DFT results

formula & case & theory & remark & free-surface segregation energy, ΔE_seg^FS, relative to interstitial solute in bulk Ir, for the lowest-energy site on either fracture surface (negative = segregation favored) [eV] \\
\hline
C at the Σ5 (310)[001] symmetric tilt grain boundary in fcc Ir & one solute atom per 0.94 nm² & r²SCAN & not checked against measurements & -2.91 \\